Calculated properties

Compound	System	Method	Remark	Result
a 6-atom Re cluster on bare GaAs(110)	lowest form found, unreacted with the surface	HSE06+D3(BJ)//r2SCAN+rVV10	the same calculation in r2SCAN+rVV10 missed its lab check; may include a change of the surface itself; a larger cell may hold a lower, longer shape; rests on an intact structure that is metastable against reacting with the surface	energy released per atom when isolated adatoms aggregate into the cluster (positive if exothermic) 1.64 eV; mean adsorption energy per atom relative to free atoms (positive = exothermic) 5.09 eV; fragmentation energy into adsorbed clusters of 4 and 2 atoms 3.00 eV
Sn_4 on clean RuO2(110)	putative global minimum, unreacted with the surface	RPBE	the same calculation in r2SCAN+rVV10 missed its lab check; the slab's magnetism may be an artefact; a cluster changed between flat and heaped in this method; the heaped form may be barely stable, or a saddle	energy released per atom when isolated adatoms aggregate into the cluster (positive if exothermic) -0.24 eV; reaction energy for cluster(N) → cluster(N−1) + isolated adatom, all adsorbed -0.18 eV; mean adsorption energy per atom relative to free atoms (positive = exothermic) 3.05 eV
In_n cluster (n = 2) on a 4H-SiC(0001) slab with all top Si atoms singly H-terminated	putative global minimum, unreacted with the surface	DFT (PBEsol)	the same calculation in r2SCAN+rVV10 missed its lab check	energy released per atom when isolated adatoms aggregate into the cluster (positive if exothermic) 0.49 eV; reaction energy for cluster(N) → cluster(N−1) + isolated adatom, all adsorbed 0.98 eV; mean adsorption energy per atom relative to free atoms (positive = exothermic) 0.98 eV
supported In_3 cluster on 1L PtSe2 (1T polytype)	putative global minimum, unreacted with the surface	r2SCAN+rVV10	this method missed its lab check	energy released per atom when isolated adatoms aggregate into the cluster (positive if exothermic) 0.08 eV; reaction energy for cluster(N) → cluster(N−1) + isolated adatom, all adsorbed 0.22 eV; mean adsorption energy per atom relative to free atoms (positive = exothermic) 1.90 eV
5-atom W cluster on bare hexagonal La2O3(0001)	putative global minimum, unreacted with the surface	DFT (PBEsol)	the same calculation in r2SCAN+rVV10 missed its lab check	energy released per atom when isolated adatoms aggregate into the cluster (positive if exothermic) 2.86 eV; energy per metal atom referenced to the bulk phase of the metal 3.10 eV; mean adsorption energy per atom relative to free atoms (positive = exothermic) 6.05 eV; fragmentation energy into adsorbed clusters of 3 and 2 atoms 4.67 eV
Sn_4/Ge(100)-p(2×2), clean, asymmetric dimers	putative global minimum, unreacted with the surface	rev-vdW-DF2	the same calculation in r2SCAN+rVV10 missed its lab check; the flat form isn't level	energy released per atom when isolated adatoms aggregate into the cluster (positive if exothermic) 0.33 eV; reaction energy for cluster(N) → cluster(N−1) + isolated adatom, all adsorbed 0.37 eV; fragmentation energy into adsorbed clusters of 2 and 2 atoms 0.25 eV